Simulation summary

Sr₂Zn₂Al (space group No. 12) / r2SCAN meta-GGA / E_f -0.24 eV atom⁻¹
SnIrTe (space group No. 14) / r2SCAN meta-GGA / effective mass of holes at 12° to the a-axis 0.17 mₑ / hole effective mass along the b axis 0.48 mₑ / hole mass 12° off the ab-plane normal 0.92 mₑ
Rb₂TlBiBr₆ (space group No. 14) / r2SCAN+rVV10 / energy above hull (E_hull) 18 meV per atom / cohesive energy (E_coh) 2.89 eV atom⁻¹ / ρ 4.74 g/cm^3 / formation enthalpy with spin-orbit coupling -1.289 eV atom⁻¹
Ni₂Pd₆Pt (space group No. 12) / r2SCAN meta-GGA / nearest-neighbour spacing d(Ni–Ni) 2.60 Å / Ni–Pd nearest-neighbor distance 2.60 Å / Pd–Pt nearest-neighbor distance 2.74 Å
Ba₇Ag₄Au (space group No. 8) / r2SCAN meta-GGA / product of resistivity and electron mean free path along the least favourable axis 45.4 ×10⁻¹⁶ Ω m²
Ni₃Cu₄Ge₂ (space group No. 189) / r2SCAN meta-GGA / reflectivity at 450 nm 46 % / reflectivity at 550 nm 54 % / reflectivity at 633 nm 60 % / reflectivity at 650 nm 62 %
SrGdCuSe₂S (space group No. 63) / HSE06 hybrid DFT / theoretical band gap 1.90 eV
Ca2IrZn3Ga4 (space group P-4m2) / r2SCAN meta-GGA / unscreened Drude plasma energy 5.31 eV / minimum unscreened ħω_p over polarizations 3.28 eV / ħω of the lowest plasmon 13.72 eV / −ε′/ε″ (633 nm) 0.89 / percentage of solar radiation absorbed by an opaque slab 33 % / daylight transmittance of a 10 nm film 31 %
Cs₂NaNbF₆ (space group No. 225) / r2SCAN meta-GGA / Nb–F nearest-neighbor distance 2.10 Å / Na–F nearest-neighbor distance 2.34 Å / Cs–F nearest-neighbor distance 3.14 Å
K₂Cd(SeO₄)₂·2H₂O (space group No. 2) / r2SCAN meta-GGA / occupation n_3p per K atom 6.0 / DOS-weighted average of E − E_VBM over occupied K 3p states -10.62 eV / occupation n_4d per Cd atom 9.9 / DOS-weighted average of E − E_VBM over occupied Cd 4d states -5.70 eV / occupation n_1s per H atom 0.4 / DOS-weighted average of E − E_VBM over occupied H 1s states -6.85 eV
Ba₃YPt₂O₉ (space group No. 164) / r2SCAN meta-GGA / Pt-site μ_spin magnitude (incl. SOC) 0.00 μ_B / total spin magnetic moment with spin-orbit coupling 0.00 μB per formula unit
CaC12 (space group P6/mmm) / HSE06 hybrid DFT / theoretical band gap 0.00 eV [experiment: CaC12 (simple cubic): band gap = 0 eV (a metal, no gap)]